DFT results

elemental ruthenium, rhodium on a lattice site; DFT-r2SCAN (remark: the same calculation in PBEsol missed its lab check); Ω_rel 0.1 Å3; rate of change of formation energy with (001) in-plane biaxial tensile strain -1 meV/%; strain derivative of the defect formation energy under uniaxial tension along [100] 0 meV/%
gas-phase dissociative attachment (e + PO(OH) → OH + PO⁻); r²SCAN-D4//ωB97X-D3(BJ) (remark: not checked against measurements); thermodynamic energy threshold E_thr at 0 K 3.34 eV
amorphous Al2O3 with 7.2 OH per nm², reaction [C4H10O3Si]H* + MoO2Cl2 → [C4H10O3Si]MoO2Cl* + HCl at a full inhibitor layer of butyltrihydroxysilane (bound by Si(nBu)(OH)3 + OH* → SiC4H11O3* + H2O; 3.6 per nm²), 1.11 nm² cell, gas at 10 Pa; transition-state theory on rev-vdW-DF2//r²SCAN+rVV10 (remark: not checked against measurements; an unconfirmed saddle; one patch of a glass that a learned potential made; the slab has a lower form; with estimated vibrations); common logarithm of the net per-site reaction rate in s⁻¹ at 250 °C, competition from other reactions ignored -3.4; common logarithm of the net per-site reaction rate in s⁻¹ at 400 °C, competition from other reactions ignored -2.7; common logarithm of the net per-site reaction rate in s⁻¹ at 550 °C, competition from other reactions ignored -2.2
α-cristobalite SiO2(101) with 4.9 NH2 per nm², reaction N-H* + SiMe3(NMe2) → N-SiMe3* + HNMe2 (SiMe3(NMe2) = (dimethylamino)trimethylsilane), 1.63 nm² cell; optB88-vdW//r²SCAN+rVV10 (remark: r2SCAN+rVV10 missed its lab check on barriers; the slab has a lower form; the surface is metastable, as it has a lower form); barrier height measured from the adsorbed state 1.31 eV; apparent barrier (transition state vs. separated reactants) 0.49 eV
zinc-blende SiGe, niobium dopant on a silicon site, chemically ordered alloy, total spin moment of 0 μ_B in the +1 charge state and 1 μ_B in the 0 charge state; DD-r²SCAN (remark: such values missed their lab check); lattice relaxation energy in charge state +1, starting from the relaxed structure of charge state 0 0.13 eV; lattice relaxation energy in charge state 0, starting from the relaxed structure of charge state +1 0.47 eV
nickel monosilicide in #62, (011) surface, outer planes as cut: Ni2/Ni2/Si2/Si2 at depths of 0.0/0.4/1.1/2.1 Å, axes: 5.2 × 3.4 × 5.6 Å; r²SCAN+rVV10//rev-vdW-DF2 (remark: not checked against measurements); γ_surf (at mid-range chemical potentials) 3.15 J/m²
bare Cu(111), reaction Hf(MeCp)2Me(OMe) → Hf(MeCp)2(OMe)* + Me* (Hf(MeCp)2Me(OMe) = methoxo(methyl)bis(methylcyclopentadienyl)hafnium) at a full inhibitor layer of butanethiol (bound by BuSH → C4H9S* + ½ H2; 6.1 per nm²), 1.48 nm² cell, gas at 10 Pa; transition-state theory on r²SCAN+rVV10 (remark: not checked against measurements; a surface atom is drawn up, over an unknown barrier; from a constrained structure, not a true saddle; with estimated vibrations); log₁₀ of the Arrhenius prefactor for the surface reaction starting from the adsorbed state, in s⁻¹, at 250 °C 11.6; base-10 logarithm of the unimolecular rate constant from the adsorbed state in s⁻¹ at 250 °C -19.6
amorphous In-Ga oxide (In:Ga = 1:1), O atom (of a hydroxyl; neighbours In at 2.24 Å (which has 6 O), In at 2.28 Å (5 O), In at 2.29 Å (6 O); H at 0.976 Å; 0.98 Å from the defect) at interstitial H (charge -1; as a hydroxyl; nearest metals In at 2.6 Å, In at 2.7 Å, Ga at 2.8 Å, In at 2.8 Å and In at 3.0 Å); HSE06 on r²SCAN geometries (remark: such values missed their lab check; a learned potential made the glass; the structure isn't a minimum in HSE06; metals trap two of the electrons, and in HSE06 such forms are almost never as stable as charge +1; includes a lasting rearrangement of the glass); C_Q(¹⁷O) -5.68 MHz; η_Q 0.21
bare TiN(100), ordered monolayer of the phosphonic acid C10H6F17O3P (R-PO(OH)2 → RPO3H* + ½ H2, R = 1H,1H,2H,2H-perfluorodecyl), 2.8 molecules per nm², 1 per cell; rev-vdW-DF2 (remark: this kind of calculation missed its lab check); film thickness from the topmost atom of the uncoated substrate to the topmost atom of the monolayer, ignoring hydrogen 13.5 Å
elemental rhodium in #225, interstitial bromine (Br_{i}) diffusion, HBr/H2 atmosphere at 1 bar per gas, treated as a dilute solid solution with no compound precipitation; PBEsol + harmonic transition-state theory on rescaled r²SCAN geometries and vibrations (remark: not checked against measurements; the small cell strains the interstitial, raising its energy; the small cell strains the saddle, raising its energy); log10 P (permeability in atoms/m/s, T = 100 °C) -105.8; log10 P (permeability in atoms/m/s, T = 400 °C) -50.9; log10 P (permeability in atoms/m/s, T = 800 °C) -25.4
SiCl2(ads) on NiSi2(111) with Si termination; rev-vdW-DF2 (remark: this method missed its lab check); E_ads (negative if bound) -1.76 eV; formation energy relative to HCl(g), SiH4(g) and H2(g) -1.95 eV
H2 on N(CH3)2/Mo(110) at a precoverage of 2.7 N(CH3)2/nm², surface cell area 1.12 nm²; r²SCAN+rVV10//rev-vdW-DF2 (remark: the same calculation in rev-vdW-DF2 missed its lab check on clean surfaces; an adsorbed state may be short-lived; it may split as it lands); shift in adsorption energy vs. the clean surface (positive if weaker) -0.01 eV
single gas-phase pair of neutral Sn and Te atoms, lowest-lying state found, rV(r)/(Z_1Z_2) in atomic units; scalar-relativistic r²SCAN (remark: not checked against measurements); screening function φ(1.4 Å) 0.00199; screening function φ(1.5 Å) 0.00140; screening function φ(1.6 Å) 0.000954; screening function φ(1.8 Å) 0.000364; screening function φ(2 Å) 2.38e-05; screening function φ(2.2 Å) -0.000162
gas-phase dissociation Mo(CO)4(SMe2) → Mo(CO)3(SMe2) + CO; PBE0-D3(BJ)//ωB97X-D3(BJ) (remark: not checked against measurements); dissociation energy at 0 K 1.75 eV
single gas-phase pair of neutral P and Ir atoms, pair energy minus the sum of the isolated-atom energies, lowest state found; scalar-relativistic r²SCAN (remark: not checked against measurements); interaction energy at a separation of 0.25 Å 10679.4 eV; interaction energy at a separation of 0.3 Å 6821.4 eV; interaction energy at a separation of 0.35 Å 4577.1 eV; interaction energy at a separation of 0.4 Å 3178.4 eV; interaction energy at a separation of 0.45 Å 2250.9 eV; interaction energy at a separation of 0.5 Å 1622.1 eV
free-standing ZrO2 slab (parent phase: monoclinic P21/c, orientation: (010), cation layers: 6), H2O uptake: 3 per 27 Å² per face; one-shot HSE06 on r²SCAN+rVV10 orbitals and geometries (remark: not checked against measurements); relative energy (references: bulk monoclinic P21/c and free H2O, 0 K) -105.5 meV per cation
N on O's site in amorphous In-Zn oxide (In:Zn = 2:1), at an O site originally bonded to In at 2.04 Å, In at 2.05 Å, In at 2.11 Å, Fermi level at the conduction band minimum, against ½N2 and ½O2; DFT-HSE06 (remark: a learned potential made the glass; not checked against measurements, and a related check on crystals missed; one site in one model; includes a lasting rearrangement of the glass); energy of formation for charge state +1 5.43 eV
amorphous indium zinc oxide (In:Zn = 1:3 in atomic ratio) with interstitial hydrogen, 153-atom model no. 1; DFT-r2SCAN (remark: a learned potential made the glass; not checked against measurements); average relative energy across all O sites, with the most stable configuration found as zero, charge +1 0.64 eV; standard deviation of the energy over all O sites, charge +1 0.33 eV
gaseous AlMePh, name: methyl(phenyl)aluminium; B2GP-PLYP-D3(BJ)//ωB97X-D3(BJ) (remark: not checked against measurements); vertical IP 6.91 eV; ionization energy (adiabatic) 6.02 eV; electron affinity at the fixed neutral geometry 0.70 eV; AEA 1.05 eV; first VDE of the corresponding monoanion 1.34 eV
otherwise H-covered Si(001)-2×1, band of the umbrella of SiH3 bonded to Ge (one mode per cell) at the reacting site after the step SiH4(g) → SiH3* + H* (at the two atoms of one dimer (bare Si and bare Ge)), 2.4 nm² cell; rev-vdW-DF2 (remark: the product may have lower forms); harmonic vibrational frequency 826 1/cm
clean tungsten (110) surface, reaction Hf(MeCp)2Me(OMe) → Hf(MeCp)2(OMe)* + Me* (Hf(MeCp)2Me(OMe) = methoxo(methyl)bis(methylcyclopentadienyl)hafnium) at a full inhibitor layer of 3-hexyne (bound by hexyne → C6H9* + ½ H2; 3.4 per nm²), 1.48 nm² supercell; r²SCAN+rVV10; Hf–C distance between the reacting atoms in the transition state 3.35 Å; C–W distance between the reacting atoms in the transition state 3.11 Å
gaseous BHCl, name: chlorohydridoboron; B2GP-PLYP-D3(BJ)//ωB97X-D3(BJ) (remark: not checked against measurements); vertical IP 8.70 eV; electron affinity at the fixed neutral geometry 0.06 eV; AEA 0.53 eV; first VDE of the corresponding monoanion 1.12 eV
a free-standing (010) film of 6 cation layers cut from polar orthorhombic (Pca21) Hf0.5Zr0.5O2, polar axis c, Hf and Zr in alternate planes, with 1 NH3 taken up on each face per 27 Å² cell; one-shot HSE06 on r²SCAN+rVV10 orbitals and geometries (remark: this method missed its lab check; sensitive to the arrangement of H; the k-mesh can miss a band edge); ionisation potential from the bulk valence band maximum averaged over the two faces 6.41 eV
a 3-atom Al cluster on monolayer h-BN, lowest form found, unreacted with the surface; rev-vdW-DF2 (remark: the same calculation in r2SCAN+rVV10 missed its lab check); binding energy per atom relative to isolated adatoms (positive = bound) 1.08 eV; energy required to detach a single atom from the cluster onto the bare surface as an isolated adatom 1.81 eV; E_f/atom, referenced to the bulk metal 1.95 eV; mean adsorption energy per atom relative to free atoms (positive = exothermic) 1.40 eV
the gas-phase dissociation GeH2Cl⁻ → GeH2⁻ + Cl; ωB97M-V//ωB97X-D3(BJ) (remark: not checked against measurements); dissociation energy D_0 4.30 eV
a-SiCN:H with 21 at.% H (modeled as Si46N32C26H28), reaction Si-C + NH3 → Si-NH2 + H-C of one molecule with one Si-C bond, at one 1.92 Å bond picked for a low transition state, with the attacked Si bonded to 1 H, 1 N and 2 C, and the leaving C to 1 H and 3 Si at angles of 97°, 112° and 133° to the bond; r²SCAN+rVV10 (remark: this method missed its lab check on reaction energies; the glass is a bond-switching model; this glass's gap and easiest reactions may be those of defects); reaction free energy (25 °C, 1 bar of each gas) 0.09 eV; reaction free energy (400 °C, 1 bar of each gas) 0.69 eV; reaction free energy (900 °C, 1 bar of each gas) 1.45 eV
electron-impact dissociative attachment of CHClBrI gas forming CHClBr and I⁻; PBE0-D3(BJ)//ωB97X-D3(BJ) (remark: not checked against measurements); thermodynamic energy threshold E_thr at 0 K -1.14 eV
SiCl* → Cl* + Si* on Co(0001); rev-vdW-DF2 (remark: this method missed its lab check); activation energy from the adsorbed reactant 0.47 eV
Cl substituting for Al at the coincidence interface of Al-terminated θ-CuAl2(001) with TiN(001), 1 solute per 0.72 nm², 1:4 surface unit cell match, twist angle 0°, TiN strain 0.3% and 0.3%; DFT-PBEsol (remark: the same calculation in r2SCAN missed its lab check; an idealized interface, with no sites tried inside the TiN); ΔW_sep per solute atom (Rice-Wang), solute on the CuAl2 fracture surface, negative for embrittlement -2.35 eV
wurtzite AlN with Sc on 16.7% of the cation sites, (0001) film at +1% biaxial strain, one quasi-random Al40Sc8N48 cell; r²SCAN+rVV10; effective coordination number (ECN) of Al 4.0; mean bond length of aluminum atoms 1.906 Å; effective coordination number (ECN) of Sc 4.0; mean bond length of scandium atoms 2.074 Å; effective coordination number (ECN) of N 3.9; mean bond length of nitrogen atoms 1.924 Å
sinoite (disilicon dinitride oxide), oxygen monovacancy, charge +2, atom: N with 3 Si at 1.64 to 1.77 Å, 2.7 Å from the defect; DFT-r2SCAN (remark: the vacancy's electrons may be shared out unevenly); ground-state partial charge on nitrogen from Bader analysis -2.28 e; change in N Bader charge relative to the perfect crystal 0.03 e
amorphous In-Ga-Zn-O (In:Ga:Zn = 2:1:1), In atom (neighbours O at 2.06, 2.13, 2.19, 2.26 and 2.34 Å; nearest metal In at 3.04 Å; 2.49 Å from the defect) at an O vacancy (charge +1; the missing O was bonded to 4 In; nearest metals In at 1.9 Å, In at 2.3 Å, In at 2.5 Å, In at 2.7 Å and In at 3.6 Å); HSE06 on r²SCAN geometries (remark: not checked against measurements; a learned potential made the glass; this method's Ga and In couplings were 30 to 70% too small in two measured radicals; the isotropic part lacks core polarization; this form is never the stable one in HSE06); ¹¹⁵In Fermi contact hyperfine coupling 172 MHz; principal value of A(¹¹⁵In) with the smallest magnitude 163 MHz; ¹¹⁵In hyperfine interaction along the principal axis of second-strongest coupling 164 MHz; largest-magnitude eigenvalue of the In-115 hyperfine matrix 190 MHz